Simulation summary

SnTi2Pb3O9 (space group #8); mBJ; m_e* 1.23 m₀
HfSi3O8 (space group #71); GGA-PBEsol; m_e* 0.80 m₀
HfAl2PbO6 (space group #123); GGA-PBEsol; m_e* 0.48 m₀
As, two-dimensional (2D) nanosheet, uniaxially strained in-plane by +3%, normal to a shortest lattice vector; LDA; m_e* 0.38 m₀
SnGeSi4 (space group #20); GGA-PBEsol; m_e* 0.26 m₀
ordered W0.5Mo0.5O3 (space group #11), (001) biaxial strain, ε = +2.25%; rev-vdW-DF2; m_e* 0.74 m₀
NbGaO4 (space group #14); r²SCAN (remark: doubtful); m_e* 1.04 m₀
AlGaIn2S6 (space group #187), 3 GPa; revPBE+D3(BJ); m_e* 0.12 m₀
Hf4S7Se (space group P3m1), -2.25% biaxial strain in the (0001) plane, other dimensions held; revPBE; m_e* 0.42 m₀
Sr2BiNbO6 (space group Pmm2), at 4 GPa; GGA-PBE; m_e* 1.58 m₀
Be3CdSSe3 (space group #160); GLLB-SC (remark: doubtful: the result may have an error that comes from the set-up or the analysis); m_e* 0.42 m₀
SnGe2SiO8 (space group C2); GGA-PBE; m_e* 0.57 m₀
W2MgCaS8 (space group #82); GGA-PBEsol; m_e* 0.68 m₀
Ag3AsS3 (space group R3c), -3.6% biaxial strain in the (0001) plane, other dimensions held; TPSS (remark: doubtful); m_e* 0.47 m₀
BN (space group #42), +1.2% uniaxial deformation along [100]; LDA; m_e* 0.47 m₀
Si2GeO6 (space group #5), (001) in-plane biaxial strain of -3%, no out-of-plane cell relaxation; vdW-DF2; m_e* 0.56 m₀
Al3LuO6 (space group #146); mBJ; m_e* 0.42 m₀
Al2YInN4 (space group #8); AM05; m_e* 0.23 m₀
γ-P3N5, (001) biaxial strain, ε = -3.6%; rSCAN; m_e* 1.26 m₀
Zr2PbBaO6 (space group #25), (100) in-plane biaxial strain of +3%, no out-of-plane cell relaxation; GGA-PBEsol; m_e* 0.70 m₀
wolframite-type NbScO4 (space group #13), (001) biaxial strain, ε = +2%; GGA-PBEsol; m_e* 1.67 m₀
GeSc2SeTe3 (space group Imm2); GGA-PBE (remark: doubtful: the gap is so narrow that the bands may be inverted); m_e* 0.38 m₀
rhombohedral In2O3; LDA; m_e* 0.15 m₀; vs lab value: In2O3 (cubic, Ia-3): electron mass = 0.3 m_e
Al2NP (space group #187); r2SCAN+D3(BJ); m_e* 0.16 m₀
ZnLiP (space group #216), +1.5% uniaxial deformation along [110]; GGA-PBEsol; m_e* 0.32 m₀
double perovskite WMgSr2O6 (space group #87); GGA-PBEsol; m_e* 1.16 m₀
SiO2 (space group #9), -3.6% uniaxial deformation along [010]; r²SCAN; m_e* 0.54 m₀; vs lab value: SiO2 (amorphous): electron mass = 0.5 m_e (film, tunnelling effective mass, thermally grown thin oxide, Fowler-Nordheim tunnelling)
SnZnO2 (space group #129), 16 GPa; rev-vdW-DF2 (remark: doubtful: the gap is so narrow that the bands may be inverted); m_e* 0.38 m₀
ordered Cd0.25Zn0.75S (space group #156), (0001) biaxial strain, ε = +1%; TPSS; m_e* 0.17 m₀
Cd4SSeTe2 (space group #6), 1 GPa; PW91; m_e* 0.06 m₀
In2AlGa3N6 (space group #157), +3% uniaxial deformation along [1-100]; LDA; m_e* 0.14 m₀
TaHf2LaO8 (space group #82), constrained to the LuHf2TaO8 lattice; GGA-PBE (remark: doubtful); m_e* 1.92 m₀